| compound | symmetry | case | functional | remark | result |
|---|---|---|---|---|---|
| a shorted capacitor of wurtzite AlN (0001) between Zr(0001) electrodes | - | 8 cation planes thick, hcp Zr strained to fit the film, single domain | r²SCAN+rVV10 | this method missed its lab check; an electrode reconstructed; an interface reacted; includes any change in the interface's bonding | ΔφBn on switching P from pointing toward the electrode to pointing away from it -0.52 eV; electron barrier for polarization away from the electrode minus that for polarization toward it, with the difference scaled to a thick film -0.51 eV; effective interfacial screening length -0.017 angstrom |
| cubic boron nitride (BN) | F-43m | tungsten incorporated on the boron sublattice (W_B), dopant-favourable growth limit, (Δμ_W, Δμ_B) = (0, -1.6) eV with respect to the elements | r²SCAN with HSE06 band edges | not converged with the cell's size; not checked against measurements | formation energy in the +1 charge state with the Fermi level at the valence band maximum 7.09 eV; formation energy in the 0 charge state with the Fermi level at the valence band maximum 11.51 eV; formation energy in the -1 charge state with the Fermi level at the valence band maximum 17.25 eV; formation energy ΔEf with the Fermi level at the center of the bandgap 9.99 eV |
| gas-phase reaction ZnH(OMe) → Zn(OMe) + H | - | - | CCSD(T)//PBE0-D3(BJ) | - | bond dissociation enthalpy (BDE) at 298 K 346.5 kJ mol⁻¹ |
| H–N bond cleavage in adsorbed NH, leaving H* and N*, on Al3Sc(111) with mixed Al/Sc termination | - | - | rev-vdW-DF2 | - | N–H distance in the transition state, breaking bond 1.47 angstrom; imaginary frequency of the transition state (magnitude, rigid slab) 1453 cm^-1; net Bader charge of the adsorbate at the transition state -2.13 e; change in forward activation energy on including zero-point energy -0.17 eV |